First-principles data

CaSi [No. 63], O–vacancy complex (O_i–V_Ca), in a hole beside the vacant site / RPBE (remark: not checked against measurements) / formation energy relative to that of another arrangement of the same pair -0.36 eV / formation energy relative to the most stable O site in the extreme Ca-rich limit, where a native defect has zero formation energy 2.66 eV / formation energy relative to the most stable O site in the extreme Si-rich limit, where a native defect has zero formation energy 0.04 eV / ΔEf relative to the most stable O site (midpoint chemical potentials) 1.15 eV